With PBEsol on HSE06 geometries, we obtain for the Mn_Ga-P_N associate in GaN (gallium mononitride) (charge +1, spin 3/2, about Cs symmetry, nucleus: Ga with 4 N at 1.92 to 1.98 Å, 2.89 Å from the atom with the most spin, mean of 2 alike) a net spin on the atom (in its Voronoi cell) of 0.009 electrons.
With r²SCAN-D4/SMD//B3LYP-D4, we obtain for the nucleophilic cleavage by F⁻ of the Si–N bond in the Si(NH₂)₂(OH)-NHSiH₃ cluster model of Si3N4 in aqueous media (4 further explicit waters, etchant at 1 mol/L, associative path) (remark: this method missed its lab check; in ωB97M-V/SMD it lies below a neighboring minimum, so is no barrier from that side) a Gibbs energy of the third transition state relative to the separated reactants (Si-N breaks and H transfer, 25 °C) of 42.4 kJ/mol.
Calculations on the elementary step Al(CH₃CH(CH₂)CH₃)2I(ads) → Al(CH₃CH(CH₂)CH₃)2(ads) + I(ads) on η2-CuAl(001) with Al/Cu termination, axes ordered b < c < a with optB88-vdW//rev-vdW-DF2 (remark: the same calculation in rev-vdW-DF2 missed its lab check) yield an activation barrier from the adsorbed reactant of 0.13 eV and an energy of the transition state relative to the gas-phase reactant of -1.96 eV.
Calculations on a C atom (bonded to 3 H and Si; C-Si 1.88 Å; one of 2 alike) of intact adsorbed SiMe3(NMe2) on bare bixbyite In2O3(111) (coverage 0.56 per nm²) with PBEsol ΔSCF on r²SCAN+rVV10 geometries (remark: its lab check passed, but had no case like this) yield a core-level C 1s binding energy (from the vacuum level of the adsorbate-free surface, calibrated to one measured line) of 289.87 eV.
Calculations on amorphous Ta₃₉Al₁₄N₄₇ with one Ta atom replaced by Nb (mean over sites) with DFT (r2SCAN) (remark: not checked against measurements; a learned potential made the glass; sites were chosen for an easy hop of the host's atom) yield a binding energy to a neighbouring Ta vacancy (positive if they attract) of -0.14 eV, a barrier to hop into a neighbouring Ta vacancy of 1.39 eV and an activation energy of the vacancy hop relative to Ta's own (barrier difference less binding) of 0.06 eV.
With DFT (r2SCAN), we obtain for a Ga atom (bonded to 4 O; 3.06 Å from the defect) at interstitial H (charge +1; as a hydroxyl; nearest metals Ga at 2.5 Å, In at 2.7 Å, Zn at 2.7 Å, Zn at 2.7 Å and Zn at 2.9 Å) in amorphous In-Ga-Zn oxide (In:Ga:Zn = 1:1:2) (remark: such values missed their lab check; a learned potential made the glass) a quadrupole coupling C_Q of ⁷¹Ga of 26.5 MHz and a field-gradient asymmetry η of 0.28.
With r²SCAN molecular dynamics, we obtain for the recoil ejection of MoF3S from the surface of monolayer MoS₂ with 2.9 F per nm² added (kick along the outward normal to the group MoF3S as a whole, which has 1 Mo-S bond to the surface and whose Mo lies 1.57 Å below the highest atom, 1.40 nm² cell at 0 K, one trajectory after a recoil of 2.295 eV) a largest displacement in the slab (as the MoF3S comes clear) of 0.30 Å.
Calculations on oxygen on the arsenic sublattice at the As-core 30° Shockley partial dislocation in BAs (boron monoarsenide) (F4̄3m, no. 216) (Burgers vector 1/6⟨112⟩, line along ⟨110⟩, glide plane (111), core structure: glide set, with its core atoms paired along the line, one defect per 13.5 Å of line) with DFT (r2SCAN) yield a distance from O to its nearest atom (in the bulk, charge 0) of 1.45 Å, a Löwdin charge of O (in the bulk, charge 0) of -0.42 e, a Hirshfeld moment of O (in the bulk, charge 0) of 0.05 μB and a relaxation volume (in the bulk, charge 0) of -2.3 Å³.
Calculations on the reactant complex (RC) of the protolysis ReCl₅(g) + CH₃OH(g) → Re(CH₃O)Cl₄(g) + HCl(g) (triplet) with ωB97X-V yield a total Hirshfeld charge on the first reactant's atoms of -0.24 e and a net spin population on the first reactant's atoms of 1.99.
Calculations on a Hf atom (in Cl3Hf; bonded to 3 Cl, and to 3 O of the surface) of the adsorbed product of the step HfCl4 → HfCl3* + Cl* on bare α-quartz SiO2(0001), closed by siloxane bridges (coverage 0.70 per nm²) with r²SCAN on r²SCAN+rVV10 geometries (remark: the product may have lower forms) yield a Bader charge of Hf (ground state) of 2.45 e, a Bader charge of Hf (with the core hole, counting its charge) of 2.50 e and an adsorbate's gain of Bader electrons with the core hole (which overstates the charge transfer) of 0.27.
Calculations on the ligand-exchange pathway from ReF₆ + Al(C₂H₅)₃ to Re(C₂H₅)F₅ + Al(C₂H₅)₂F in the gas phase with PBE0-D3(BJ)//ωB97X-D3(BJ) (remark: not checked against measurements; strong spin-orbit coupling is left out) yield a reaction enthalpy at 298 K of -126.4 kJ/mol.
With DFT (r2SCAN), we obtain for an O atom (of a hydroxyl; neighbours Ga at 1.85 Å (which has 4 O), Zn at 2.00 Å (4 O); H at 0.974 Å; 0.97 Å from the defect) at interstitial H (charge +1; as a hydroxyl; nearest metals Ga at 2.4 Å, Zn at 2.5 Å, Ga at 3.2 Å, Ga at 3.3 Å and In at 3.4 Å) in amorphous InGaZnO4 (cooled at 270 K/ps) (remark: not checked against measurements; a learned potential made the glass; without the cell's charged background, about 0.2 eV higher per unit of positive charge; with the core hole its sign may differ) an initial-state O 1s binding-energy shift (relative to its element's mean in the defect-free film) of 1.13 eV and an initial-state O 1s binding-energy shift (relative to the same atom without the defect) of 1.57 eV.
Calculations on the protolytic elimination of HCl from Mo(NH₂)Cl₄ + NH₃ to form Mo(NH₂)₂Cl₃ in the gas phase with transition-state theory with Eckart tunneling on PW6B95-D3(BJ)//ωB97X-D3(BJ) (remark: the same calculation in ωB97M-V missed its lab check on rates) yield a log10 of the rate constant in cm³ molecule⁻¹ s⁻¹ (100 °C, high-pressure limit) of -18.8, a log10 of the rate constant in cm³ molecule⁻¹ s⁻¹ (200 °C, high-pressure limit) of -17.7, a log10 of the rate constant in cm³ molecule⁻¹ s⁻¹ (300 °C, high-pressure limit) of -17.0 and a log10 of the rate constant in cm³ molecule⁻¹ s⁻¹ (400 °C, high-pressure limit) of -16.4.
Calculations on N on C's site next to N on C's site in C (Fd-3m) (charge 0, D3d symmetry) with PBEsol at r²SCAN's lattice yield a mean distance from N to 3 C neighbours (for the other of the defect's two N) of 1.444 Å and a mean distance from N to 3 C neighbours (for one of the defect's two N) of 1.444 Å.
Calculations on the reaction HCl* → Cl* + H* on Si-terminated NbSi2(10-12) precovered with 13.7 F per nm² (1.53 nm² cell) with harmonic transition-state theory on rev-vdW-DF2 (remark: this method missed its lab check on clean surfaces' barriers; the surface itself rearranges; the layer rearranges into a higher form than its reference, and a lower one may exist; may include a further rebuilding of the surface) yield a log10 of the forward rate constant in s⁻¹ (200 °C) of 7.3, a log10 of the forward rate constant in s⁻¹ (300 °C) of 7.9, a log10 of the forward rate constant in s⁻¹ (400 °C) of 8.3 and a log10 of the backward rate constant in s⁻¹ (300 °C, per site at unit coverages) of 2.4.
With DD-r²SCAN + one-dimensional multiphonon theory with HSE06 coupling, we obtain for Vac_O in rutile tin(IV) oxide (net spin 0 μB at charge +2 and 1 μB at charge +1) (remark: from an extrapolated curve; near or past the s-wave limit, so it only shows fast capture; such values missed their lab check badly, and real capture can be far faster) a direct multiphonon capture cross-section at 300 K (electron capture at charge +2) of 8.3e-12 cm².
With r²SCAN+rVV10, we obtain for a neutral Sc atom on Al's site in clean AlN(0001̄)-(2×2) surface with Al adatoms (1.00 nm² cell) (remark: this method missed its lab check) a segregation energy from the sixth atomic layer to an adatom's place (negative if favourable) of -1.87 eV, a segregation energy from the sixth atomic layer to the second atomic layer (negative if favourable) of -1.41 eV and a segregation energy from the sixth atomic layer to the fourth atomic layer (negative if favourable) of -0.01 eV.
Calculations on an H atom (of a hydroxyl; nearest O at 0.970 and 2.23 Å; its O has Ga at 1.87 Å (which has 5 O), Ga at 2.03 Å (4 O)) at interstitial H (charge -1; as a hydroxyl; nearest metals Ga at 2.4 Å, Ga at 2.6 Å, Ga at 2.7 Å, Zn at 3.0 Å and Ga at 3.2 Å) in amorphous oxide of Ga and Zn in the atomic ratio 5:1 with DFT (r2SCAN) (remark: such values missed their lab check, which had only other elements; a learned potential made the glass; metals trap two of the electrons) yield a quadrupole coupling C_Q of ²H of 0.281 MHz and a field-gradient asymmetry η of 0.07.
Calculations on the band of the bend of OH bonded to three La (the highest in wavenumber of 3 such; one mode per cell) at the reacting site before the step O-HfCl3* + H2O → O-HfCl2(OH)* + HCl (earlier: HfCl4 binds at O-H and loses Cl as HCl) on hydroxylated hexagonal La2O3(0001), with 10.0 OH per nm² (1.2 nm² cell) with rev-vdW-DF2 (remark: not checked against measurements; one of several forms of this termination) yield an infrared intensity (per cell, field normal to the surface) of 0.2 km/mol.
With DFT (r2SCAN), we obtain for a Zn atom (bonded to 4 O; 2.38 Å from the defect) at an O vacancy (charge 0; the missing O was bonded to 2 Ga and 1 Zn; nearest metals Ga at 1.4 Å, Ga at 1.6 Å, Zn at 2.4 Å, Ga at 3.1 Å and Ga at 3.3 Å) in amorphous oxide of Ga and Zn in the atomic ratio 2:1 (remark: such values missed their lab check; a learned potential made the glass) a quadrupole coupling C_Q of ⁶⁷Zn of -26.0 MHz and a field-gradient asymmetry η of 0.16.
Calculations on an interstitial F atom beneath the NiSi₂(111) surface with Si termination (the most weakly bound atom of an adsorbed layer of 5.9 F atoms/nm² (3 per cell), with the others left on the surface, most stable site 2.58 to 5.16 Å deep) with rev-vdW-DF2 yield a vibrational frequency of F in the fixed host (lowest of three modes) of 166 cm⁻¹, a vibrational frequency of F in the fixed host (middle of three modes) of 187 cm⁻¹ and a vibrational frequency of F in the fixed host (highest of three modes) of 205 cm⁻¹.
With r²SCAN+rVV10, we obtain for BaTiO₃ in the perovskite structure with 4 Ca and 4 Hf substituting for Ba and Ti, respectively, per 8 f.u. (one quasi-random cell, stress-free, space group P1) (remark: not checked against measurements) an effective coordination number of Ca of 7.6, a largest displacement of Ca from its ideal site of 0.57 Å, a mean bond length of Ti of 1.939 Å, a shortest bond of Ti of 1.795 Å, an effective coordination number of Ti of 5.1 and a largest displacement of Ti from its ideal site of 0.26 Å.
With DFT (r2SCAN), we obtain for interstitial Zn at the Al core of the 30° Shockley partial in AlSb (F-43m) (Burgers vector 1/6⟨112⟩, line along ⟨110⟩, glide plane (111), core structure: glide set, with its core atoms paired along the line, one defect per 17.5 Å of line) (remark: this method missed its lab check in Si) a binding energy to the dislocation (positive if they attract, Fermi level 0.14 eV above the valence band) of 1.24 eV and a binding energy to the dislocation (positive if they attract, Fermi level 1 eV above the valence band) of 0.43 eV.
Calculations on the N_O-Sn_Hf associate in baddeleyite-type hafnium(IV) oxide (in its lowest form at each charge) with DFT (r2SCAN) (remark: its two charges lie on unlike sites or axes; not checked against measurements) yield a transition level above valence band (+1/-1) of 0.91 eV, a pressure coefficient of the transition level's height above the valence band (+1/-1) of 6 meV/GPa and a pressure coefficient of the transition level's depth below the conduction band (+1/-1) of 0 meV/GPa.
Calculations on the Be_In-Mg_In associate in InP (indium monophosphide) (in its lowest form at each charge) with DD-r²SCAN (remark: the pair may not be bound) yield a lowest principal value of the elastic dipole (positive if it expands the crystal) (charge -2, Fermi level at the valence band top) of -12.1 eV, a middle principal value of the elastic dipole (positive if it expands the crystal) (charge -2, Fermi level at the valence band top) of -11.8 eV and a highest principal value of the elastic dipole (positive if it expands the crystal) (charge -2, Fermi level at the valence band top) of -11.4 eV.
With DFT-LDA, we obtain for a parallel bilayer of MgCl2 in AbC AbC stacking (sites lettered from the bottom, anions in capitals) (remark: not checked against measurements) an interlayer spacing between the facing atomic planes of 2.964 Å, an interlayer shear mode of rigid layers of 20.6 cm-1 and an interlayer breathing mode of rigid layers of 43.4 cm-1.
Calculations on an O vacancy with added F near the interface of SiO₂ on Si₀.₇₅Ge₀.₂₅(001) strained to Si (0.3 Å into the Si0.75Ge0.25 from interface 1) with DFT (r2SCAN) (remark: one site in one model; shallow levels aren't counted) yield a stable charge with the Fermi level at the VBM of Si0.75Ge0.25 of 1 e and a stable charge with the Fermi level at the CBM of Si0.75Ge0.25 of -1 e.
Calculations on an O atom (bonded to 2 In and 1 Ga; 3.99 Å from the defect) at an O vacancy with one H 2.2 Å away (charge -1; as H on metal; the missing O was bonded to 2 In and 1 Zn; the metals nearest to the vacant site are Zn at 1.7 Å, In at 2.0 Å, In at 2.4 Å, Zn at 2.9 Å and Ga at 3.5 Å) in amorphous In-Ga-Zn oxide (In:Ga:Zn = 2:1:2) with DFT (r2SCAN) (remark: such values missed their lab check; a learned potential made the glass; metals trap two of the electrons, and in HSE06 such forms are almost never as stable as charge +1) yield a quadrupole coupling C_Q of ¹⁷O of 4.64 MHz and a field-gradient asymmetry η of 0.49.
Calculations on the Sc_Hf-Ti_Hf associate in HfZrO₄ (hafnium zirconate) (Pc, no. 7) (polar orthorhombic phase, Hf and Zr in alternate (001) planes, charge 0, spin 1/2, about C1 symmetry, nucleus: Zr with 7 O at 2.03 to 2.26 Å, 3.16 Å from the atom with the most spin) with r²SCAN on HSE06 geometries (remark: not checked against measurements; a lower, rearranged state exists) yield a quadrupole coupling eQVzz/h of ⁹¹Zr of -35.4 MHz.
With optB88-vdW on rev-vdW-DF2 geometries, we obtain for an ordered monolayer of the thiol C4H10S (R-SH → RS* + H*, R = butyl, H* on a surface anion) on adsorbate-free monoclinic ZrO₂(001) surface (remark: this kind of calculation missed its lab check) a packing density with the lowest energy per molecule (out of 2.48 and 3.73) of 2.48 molecules/nm².
Calculations on the reaction Hf* + 4 F* + 3 Hacnac(g) → Hf vacancy + HfF(acnac)3(g) + 3 HF(g) (acnac = 4-iminopent-2-en-2-olate) at a top Hf atom (originally bonded to 6 F) on HfF4(100) (1.52 nm² cell) with ωB97M-V//r²SCAN+rVV10 (remark: r2SCAN+rVV10 missed its lab check on which materials etch) yield an overall reaction energy per atom removed of 3.73 eV.
Calculations on C on N's site next to Li on Al's site in wurtzite AlN (P63mc) (charge -2, spin 1/2, about C3v symmetry, nucleus: N with 4 Al at 1.87 to 1.94 Å, 2.95 Å from the atom with the most spin, mean of 3 alike) with hybrid DFT (HSE06) yield an isotropic ¹⁴N hyperfine coupling a of 8.12 MHz, an axial ¹⁴N hyperfine coupling b (A∥ = a + 2b) of 1.83 MHz, a quadrupole coupling eQVzz/h of ¹⁴N of 0.15 MHz, a field-gradient asymmetry η of 0.74, a net spin on the atom (in its Voronoi cell) of 0.034 electrons and a net s spin on the atom (in its PAW sphere) of 0.003 electrons.